monoclinic MgCd5S6 (Cm, monoclinic) was studied in DFT (PBEsol), where its calculated electronic band gap equals 1.34 eV.
rhombohedral KFePb2O6 (R3, rhombohedral) was studied in optPBE-vdW (remark: not the ground state), where its V/N equals 15.0 Å³ per atom.
monoclinic SrPdZnGa (Cm, monoclinic) was studied in DFT-LDA, where its average DOS within approximately ±0.4 eV of the Fermi level equals 0.472 states/eV per atom.
trigonal Pb2SiGe3 (P3m1, trigonal) was studied in PET-MAD-S 1.6 (machine-learned potential), where its enthalpy of formation equals 0.27 eV atom⁻¹.
Within DFT (r2SCAN), monoclinic B5N2Sb2As (Cm, monoclinic) is found to have an enthalpy of formation of 0.37 eV atom⁻¹.
rock-salt TiN (Fm-3m) (+2% biaxial strain in the (111) plane, other dimensions held) was studied in LAK, where its average DOS within approximately ±0.2 eV of the Fermi level equals 0.454 states/eV per atom, its ⟨v_F⟩ equals 6.675 10⁵ m/s, its strain energy E_s equals 17.71 meV per atom and its avg. in-plane stress (+ = tension) equals 13.07 GPa.
Within RPA@PBEsol, tetragonal Fe2PdPt (I-4m2, tetragonal) (remark: doubtful: it includes the strain energy of another functional's geometry) is found to have a formation energy referenced to the I41/amd phases of FePt and FePd of -12.63 meV per atom.
Within DFT (r2SCAN), rhombohedral InYTe2 (R3m, rhombohedral) (with the lattice vectors of InBiTe2) is found to have a lowest zone-center optical phonon frequency (negative if imaginary) of 41.25 1/cm.
Within PET-OMat-S (machine-learned potential), rhombohedral AuGaSe2 (R-3m, rhombohedral) is found to have a lowest zone-center optical phonon frequency (negative if imaginary) of 40.11 1/cm.
tetragonal AgAlSiSe4 (I-4, tetragonal) (-1% strain applied along the [001] axis) was studied in DFT (r2SCAN), where its calculated smallest direct gap equals 2.715 eV.
orthorhombic Ta3Al (Cmcm, orthorhombic) was studied in DFT (PBEsol), where its average DOS within approximately ±0.2 eV of the Fermi level equals 0.519 states/eV per atom.
tetragonal BeZnSn2As4 (I-42m, tetragonal) was studied in PET-OMAD-S (machine-learned potential), where its V/N equals 23.5 Å³ per atom.
Within r²SCAN+SOC, rhombohedral Al5N2P2Sb (R3m, rhombohedral) (+2.25% axial strain along [11-20] at fixed cross-section) is found to have a calculated electronic band gap of 0.00 eV.
Within rVV10, trigonal Ta2Nb2S7Se (P3m1, trigonal) is found to have a V/N of 20.3 Å³ per atom.
Within DFT (r2SCAN), TiNb2CN2 (I4/mmm) is found to have a lattice constant a of 3.094 angstrom, a c of 13.32 angstrom, a theoretical density of 7.129 g/cc and a mean nearest-neighbour distance of 2.126 angstrom.
Within DFT (r2SCAN), rhombohedral HgGa4Sb4S (R3m, rhombohedral) is found to have an elastic stiffness constant C44 of 26.97 GPa, a ν (Hill average) of 0.257, a longitudinal sound velocity v_l (polycrystalline) of 4.012 km s⁻¹, a v_t (polycrystal) of 2.293 km s⁻¹ and a θ_D from the mean sound velocity of 248.9 K.
Within hybrid DFT (HSE06), cubic NiZnTe (F-43m, cubic) is found to have an elastic stiffness constant C44 of 39.28 GPa, a ν (Hill average) of 0.347, a longitudinal sound velocity v_l (polycrystalline) of 4.278 km s⁻¹, a v_t (polycrystal) of 2.068 km s⁻¹ and a θ_D from the mean sound velocity of 266.2 K.
monoclinic Sr2La2Ag2SeS5 (Cm, monoclinic) was studied in PET-OMAD-S (machine-learned potential), where its bulk modulus B equals 39 GPa.
Within hybrid DFT (HSE06), rhombohedral Na3Ag3Sb2 (R-3m, rhombohedral) (-1% strain applied along the [0001] axis) (remark: without LO-TO splitting) is found to have a highest optical phonon frequency at Γ of 216 1/cm.
trigonal TiTa3Nb2C6 (P3m1, trigonal) was studied in MACE-MPA-0 (machine-learned potential), where its lowest zone-center optical phonon frequency (negative if imaginary) equals 78.87 1/cm.
Within hybrid DFT (HSE06), D022 VPd3 (I4/mmm, tetragonal) (+4.5% [100]/[001] shear strain) (remark: doubtful: the cell isn't fully relaxed) is found to have a calculated electronic band gap of 0.00 eV.
Zn5S3Te2 (C2) was studied in GLLB-SC, where its calculated electronic band gap equals 2.52 eV.
trigonal Cd6SSe2Te3 (P3m1, trigonal) was studied in GLLB-SC, where its m_e* equals 0.09 m_0.
Within DFT (PBEsol), triclinic In5SnSb3Te (P1, triclinic) (-3.6% strain applied along the [010] axis) is found to have a strain energy E_s of 6.729 meV per atom and a uniaxial stress σ (positive in tension) of -1.703 GPa.